Computed values

Calculations on Na2HAt (#129) with r²SCAN shifted to the HSE06 gap yield a refractive index at 589 nm (across c) of 1.97 and a refractive index at 589 nm (along c) of 1.98.
Calculations on BaMg2In (#129) with DFT (r2SCAN) yield an electrons per atom (filled shells, Ba 5p) of 6.0, a band centre from the Fermi level (filled shells, Ba 5p) of -13.94 eV, an electrons per atom (filled shells, In 5s) of 1.7, a band centre from the Fermi level (filled shells, In 5s) of -5.34 eV, an electrons per atom (filled shells, In 5p) of 3.6 and a band centre from the Fermi level (filled shells, In 5p) of -1.35 eV.